1. ZnInGaO4 (R3m), Na on In's site, ordered model, neutral, averaged over directions: r²SCAN + T-matrix and Boltzmann transport (remark: this method missed its lab check; the real, disordered material conducts heat much less well) number density of defects degrading the 300 K lattice thermal conductivity by 10% 1.6e+19 cm⁻³, number density of defects degrading the 300 K lattice thermal conductivity by 50% 2.7e+20 cm⁻³
2. a-In2O3, In atom (neighbours O at 2.13, 2.13, 2.18, 2.19, 2.20 and 2.29 Å; nearest metal In at 3.08 Å), defect-free quenched configuration #7: r²SCAN ΔSCF (remark: not checked against measurements; a learned potential made the glass) In 3d chemical shift in binding energy, referenced to the average of all In sites in the defect-free film 0.06 eV
3. alpha-Al2O3 (R-3c), Ca on Al's site next to a vacancy of Al, charge -3, spin 1/2, about C1 symmetry, nucleus: Al with 6 O at 1.83 to 1.98 Å, 1.83 Å from the atom with the most spin: HSE06 (remark: the isotropic part lacks core polarization) ²⁷Al Fermi contact coupling A_iso -26.8 MHz, ²⁷Al anisotropic hyperfine constant b (A∥ = a + 2b) 0.86 MHz
4. surface Rh(CO)2 splitting into Rh(CO) and CO, all adsorbed, on Al/Rh-terminated RhAl(110) precovered with 5.9 Al(CH3) per nm², lateral cell area: 1.01 nm²: RPBE//rev-vdW-DF2 (remark: this method puts whole depositions too far uphill; the layer rearranges into a higher form than its reference, and a lower one may exist) surface reaction energy ΔE, each adsorbate in its own cell -0.73 eV
5. Si dangling bond (backed by two Si and one Ge) with added Cl near the interface of SiO2 on Si0.5Ge0.5(001) strained to Si, in the Si0.5Ge0.5, 0.8 Å away from interface 2: HSE06 (remark: one site in one model; shallow levels aren't counted; a lower structure may be missing) charge state stable throughout the band gap of Si0.5Ge0.5 0.00 e
6. a-HfO2 (6.7 OH/nm²), band of the bend of OH bonded to two Hf (the 3rd highest in wavenumber of 5 such; 2 modes per cell) at the reacting site after the step O-H* + O-HfCl3* → (O)2HfCl2* + HCl (earlier: HfCl4 binds at O-H and loses Cl as HCl), A_cell = 1.2 nm²: r²SCAN+rVV10 (remark: such values missed their lab check in r2SCAN+rVV10; one small patch, and a learned potential made the glass; the product may have lower forms) ω_harm (lowest mode of the band) 793 cm-1, maximum harmonic wavenumber among the band's modes 800 cm-1, harmonic frequency ω seen with the IR field perpendicular to the surface plane 800 cm-1
7. reaction Co(CH3C(O)CHC(CH2)O)(acac)2* → Co(acac)2* + CH3C(O)CHC(CH2)O* on Co(0001), acac: acetylacetonate: RPBE//rev-vdW-DF2 (remark: close to its periodic image, so may depend on the cell's size; only an estimate, as no saddle converged) energy barrier for the surface reaction from the adsorbed initial state 1.65 eV
8. the reaction MoI4* → MoI3* + I* on Mo(110) precovered with 7.1 CH3 per nm², 1.12 nm² cell: harmonic transition-state theory on r²SCAN+rVV10//rev-vdW-DF2 (remark: the same calculation in rev-vdW-DF2 missed its lab check on clean surfaces' barriers; the layer rearranges into a higher form than its reference, and a lower one may exist; an adsorbed state may be short-lived; may be too fast, as any rise to the separated fragments isn't counted) log10 k_fwd (s⁻¹) at 200 °C 7.9, log10 k_fwd (s⁻¹) at 300 °C 8.7, log10 k_fwd (s⁻¹) at 400 °C 9.3
9. monoclinic zirconia (P21/c), Pt-for-Zr substitution, charge +1, spin 1/2, about C1 symmetry, nucleus: Pt with 6 O at 1.93 to 2.10 Å, part of the defect, 1.93 Å from the atom with the most spin: HSE06 (remark: transition-metal guests' couplings missed their lab check; much of the isotropic part may be the PAW potential's error; the orbital term is left out, and may be large) ¹⁹⁵Pt hyperfine A-tensor eigenvalue closest to zero -413 MHz, ¹⁹⁵Pt principal hyperfine coupling constant (second largest in magnitude) -424 MHz, platinum-195 hyperfine interaction principal value of largest magnitude -797 MHz, core contribution to the ¹⁹⁵Pt Fermi-contact term (A1c) -581 MHz
10. wurtzite AlN (P63mc), Li on Al's site, net spin 3 μB at charge +1 and 2 μB at charge 0, in a metastable form at charge 0: DD-r²SCAN + one-dimensional multiphonon theory with HSE06 coupling (remark: the spin is unsure; the carrier changes its orbital on the way; from an extrapolated curve; such values missed their lab check badly, and real capture can be far faster) hole trapping cross-section at 300 K, direct multiphonon mechanism, trap charge 0 before capture 1.2e-14 cm²
11. alpha-cristobalite SiO2 (101) surface carrying 4.9 × 10¹⁴ single silanols/cm², band of the Hf-N stretch of N bonded to two C, Hf and Zn (mixed with the skeletal bend at N bonded to two C, Hf and Zn; skeletal bend at Zn bonded to N and three O; one mode per cell) at the reacting site after the step Zn-O-H* + Hf(NMe2)4 → Zn-O-Hf(NMe2)3* + HNMe2 (earlier: ZnMe2 binds at O-H and loses Me as CH4, then H2O replaces the grafted group's Me with OH, releasing CH4), A_cell = 1.6 nm²: rev-vdW-DF2 (remark: not checked against measurements; the product may have lower forms) infrared intensity per cell for polarization perpendicular to the surface 0.0 km/mol
12. a-Ga2O3, O atom (bonded to 3 Ga; 3.48 Å from the defect) at interstitial H (charge +1; as a hydroxyl; nearest metals Ga at 2.4 Å, Ga at 2.4 Å, Ga at 2.5 Å, Ga at 2.5 Å and Ga at 2.6 Å): LAK on r²SCAN geometries (remark: such values missed their lab check; a learned potential made the glass) nuclear quadrupole coupling constant C_Q of ¹⁷O 6.49 MHz
13. a-InGaZnO (In:Ga:Zn = 1:4:1), O atom (neighbours Ga at 1.84 Å (which has 4 O), Ga at 1.89 Å (5 O), Ga at 2.22 Å (5 O); 3.43 Å from the defect) at an O vacancy (charge 0; the missing O was bonded to 3 Ga; nearest metals Ga at 1.5 Å, Ga at 1.6 Å, Ga at 2.6 Å, Ga at 3.5 Å and Zn at 3.5 Å), 1 eV broadening, energies calibrated against the measured ZnO peak: LAK with a full core hole on r²SCAN geometries (remark: not checked against measurements; a learned potential made the glass) O K-edge absorption cross section at the 1st of 4 peaks 0.92 Mb, absolute height of the 2nd of 4 peaks in the oxygen K-edge absorption spectrum 0.83 Mb, absolute height of the 3rd of 4 oxygen K-edge absorption peaks 0.81 Mb, O K-edge absorption cross section at the 4th of 4 peaks 0.39 Mb
14. tetragonal barium titanate, Ni-for-Ti substitution: r²SCAN (remark: the perfect host is probably unstable at 0 K; this charge state isn't settled) Ni–O nearest-neighbour bond length for charge +2 1.84 Å, displacement of Ni from the lattice site in charge state +2 0.42 Å
15. Ge(001)-(2×1) with no spectator adsorbates around the reaction site, reaction H* + H* → H2(g) (recombinative desorption) at facing atoms of two dimer rows (Ge-H and Ge-H), lateral cell area of 2.56 nm²: r²SCAN+rVV10 TS distance between the two H atoms that become bonded 1.16 Å, transition-state interatomic distance of the Ge–H bond broken in the reaction, smaller of two values 1.83 Å, TS bond length of the longer of the two Ge–H bonds that are cleaved 1.83 Å, lower bound on the imaginary vibrational wavenumber of the transition state 1320 cm-1
16. O/Ru(0001) at θ = 1/4 ML, hcp hollow sites, (2×2), band of the antisymmetric Ru-O stretch of O bonded to In and three Ru (2 modes per cell) at the reacting site after the step InMe3 → InMe2* + Me*, A_cell = 1.0 nm²: r²SCAN+rVV10 (remark: the product may have lower forms) bond length averaged over the stretching bonds 2.076 Å, Cartesian force constant of the bonded pair projected onto the bond axis 6.8 eV/Å²
17. GaN (gallium nitride), B-for-Ga substitution paired with a Zn-for-Ga substitution, charge 0, spin 1/2, about C1 symmetry, nucleus: B with 3 N at 1.49 to 1.55 Å, part of the defect, 2.78 Å from the atom with the most spin: HSE06 (remark: in a test radical the isotropic part was over 25% off the all-electron value) smallest-magnitude principal value of the ¹¹B hyperfine tensor 0.41 MHz, middle ¹¹B hyperfine tensor eigenvalue (ordered by magnitude) -1.47 MHz, boron-11 HFC principal value (largest in magnitude) -1.55 MHz, core spin-polarisation contribution to the ¹¹B Fermi contact term 0.86 MHz
18. N(CH3)3* → CH3N(CH2)CH3* + H* step on Al-terminated D0₂₃-ZrAl3(110): harmonic transition-state theory on optB88-vdW//rev-vdW-DF2 (remark: the same calculation in rev-vdW-DF2 missed its lab check on barriers) log10 k_fwd (s⁻¹) at 200 °C -1.6, log10 k_fwd (s⁻¹) at 300 °C 0.9, log10 k_fwd (s⁻¹) at 400 °C 2.7, base-10 logarithm of the per-site reverse rate constant in s⁻¹ at 300 °C and unit coverages -1.5, base-10 logarithm of the reactive sticking coefficient at 300 °C -6.0
19. step HCOOH* → HCOO* + H* on hfac-precovered Rh(211) (1.7 hfac/nm²), 1.78 nm² cell, hfac: hexafluoroacetylacetonate: RPBE//rev-vdW-DF2 (remark: the layer has a lower arrangement that the search missed; the search may have missed a lower arrangement of the layer; any barrier to entering the layer is left out) apparent activation barrier, referenced to the gas-phase reactant 0.39 eV
20. the reaction SiH2Cl2* → SiH2Cl* + Cl* on Si-terminated TaSi2(10-12) precovered with 9.2 Cl per nm², 1.53 nm² cell: RPBE//rev-vdW-DF2 (remark: the layer has a lower arrangement that the search missed; the surface itself rearranges; counts from the reactant's rearranged layer; the top may be too high, as its layer is in a higher form than the reactant's; may include a further rebuilding of the surface; the layer is metastable; only an estimate, as no saddle converged) apparent activation barrier, referenced to the gas-phase reactant 4.21 eV
21. GaAs (gallium arsenide), Co interstitial, charge +1, spin 1, about Td symmetry, nucleus: Ga with 4 As at 2.41 to 2.49 Å and 1 Co at 2.57 Å, 2.57 Å from the atom with the most spin, mean of 4 alike: DD-PBE0 on HSE06 geometries Voronoi spin population of the atom 0.002 electrons
22. cubic RuSi (ruthenium monosilicide) (Pm-3m), vacancy-assisted Ca migration, substitutional on the Ru site, paired with V_Ru: optB86b-vdW on r²SCAN geometries (remark: not checked against measurements; an upper bound; activation energies built on it missed their lab check) 3D migration barrier 3.32 eV, maximum saddle-point energy of the dopant-moving jumps, with the lowest dopant–vacancy pair as zero 1.82 eV
23. β-silicon nitride, Hf-for-Si substitution, q = -2, defect density 1×10²⁰ cm⁻³, without phonon-carrier scattering, orientational average: PBEsol (partly with r²SCAN force constants) + T-matrix and Boltzmann transport (remark: the same calculation in r2SCAN missed its lab check on dopants that give free carriers; the defect's scattering is probably a little low; this method makes the pure crystal's conductivity far too high) lattice thermal conductivity κL at 200 K 50.6 W/m-K, lattice thermal conductivity κL at 400 K 35.0 W/m-K, lattice thermal conductivity κL at 600 K 27.5 W/m-K
24. tetragonal rutile tin dioxide, Ga-for-Sn substitution paired with a Ga-for-Sn substitution, lowest-energy structure taken separately for each charge: HSE06 (remark: the pair may not be bound; not checked against measurements) charge-state -2 relaxation volume, Fermi level pinned to the valence band edge -7.1 Å^3, relaxation volume for q = -2, EF at the CBM -24.7 Å^3, linear strain dependence of the formation energy under in-plane biaxial tension on (001), defect charge -2, Fermi level pinned at the valence band edge 60 meV/%, slope of defect formation energy vs. tensile strain, uniaxial stress along [100], charge -2, Fermi level at the valence band edge 13 meV/%